Crystal & Space group & Method & Remark & Mixing energy relative to Ga6P5Sb and Ga6As5Sb in the Cm structure [meV/atom] \\
\hline
As4 Ga6 P1 Sb1 & P1 & GFN1-xTB (tight binding) & - & -2.410 \\
As1 Ga6 P4 Sb1 & P1 & PBE0 & doubtful: it includes the strain energy of another functional's geometry & -0.439 \\
As3 Ga6 P2 Sb1 & Cm & HSE06 & - & 16.27 \\